Calculated properties

Formula, Symmetry, Case, Theory, Remark, Energy of formation [eV/atom]
Pb7C3Ge4, "R3m, #160", -, vdW-DF-C09, -, 0.95
SnNbGe2, "P-4m2, #115", -, DFT (PBE), -, 0.52
WMoSe3Te, P3m1, -, rev-vdW-DF2, -, -0.45
Ca3ScNiO6, R-3c, -, PBE+U, -, -2.93
SrCaNCl, "R3m, #160", -, PBE+D3, doubtful: it includes the strain energy of another functional's geometry, -1.59
In2BAlN4, P3m1, -, DFT-LDA, doubtful: it includes the strain energy of another functional's geometry, -0.48
PtIrGeSi, "P4mm, #99", -, DFT (PBEsol), -, -0.45
Ni3Ag2Cu, "P3m1, #156", -, PET-OMat-S (machine-learned potential), -, 0.21
SnSi7C8, "P3m1, #156", -, DFT (PBEsol), doubtful: it includes the strain energy of another functional's geometry, -0.03
Y3Sc4N7, "C2/m, #12", C2/m order with 43% unlike pairs, LAK, doubtful: it includes the strain energy of another functional's geometry, -1.96
InGaAl2N4, Cm, -, vdW-DF2, -, -0.97
ErNiGa, "Pnma, #62", -, DFT (PBE), -, -0.66
Cs2LiSbBr6, "P4/mmm, #123", -, SevenNet-0 (machine-learned potential), -, -1.39
Ga4NP3, "R3m, #160", -, DFT (PBE), -, -0.26
TaPt2Se6, "C2/m, #12", -, r2SCAN+rVV10, doubtful: it includes the strain energy of another functional's geometry, -0.52
CrVO4-type titanium orthosilicate, -, -, DFT (PBEsol), -, -2.89
Mn2SbCl, "P4mm, #99", -, MACE-MPA-0 (machine-learned potential), doubtful: it includes the strain energy of another functional's geometry, 0.04
TaWMoSi6, "Cm, #8", -, DFT (PBEsol), -, -0.51
In4AsSb3, P3m1, -, PBE+D3(BJ), -, -0.05
Mg2PCl, P-4m2, -, PET-OMat-S (machine-learned potential), -, -0.69
TiNbRu2, P4/mmm, -, DFT (PBE), -, -0.50
YCoNi4, Cmmm, -, DFT (PBEsol), -, -0.27
MoAg, "R-3m, #166", -, DFT (PBE), doubtful: it includes the strain energy of another functional's geometry, 0.53
Pb2ZrSnO6, "P4mm, #99", -, r2SCAN meta-GGA, -, -2.19
MgCdSn2O6, "R3, #146", -, DFT (PBE), doubtful: it includes the strain energy of another functional's geometry, -1.66
Ge5SiN8, F-43m, -, PET-MAD-S 1.6+D3(BJ) (machine-learned potential), -, -0.29
InCoAu2Sn2, "Immm, #71", -, r2SCAN meta-GGA, doubtful: it relaxed to a cell whose proportions differ from the given one's by over 8%, 0.07
Ta2Si3C5, "R3m, #160", -, DFT (PBEsol), -, 0.28
ScPb2PTe6, "Fm-3m, #225", -, DFT (PBEsol), -, -0.02
Bi2Sb2SeTe5, "Cm, #8", -, PBE+D3(BJ), -, -0.20
magnesium germanium nitride, "P3m1, #156", -, DFT (PBEsol), -, -0.49
LaYTi2O6, P4/mmm, -, DFT (PBE), -, -3.07